Within WC, AlBP₂ in P4̄m2 (remark: doubtful: it includes the strain energy of another functional's geometry) is found to have an energy of mixing from BP and AlP in the F-43m structure of 260.3 meV/atom.

AlB₃P₄ in P4̄3m was studied in WC (remark: doubtful: it includes the strain energy of another functional's geometry), where its energy of mixing from BP and AlP in the F-43m structure equals 258.1 meV/atom.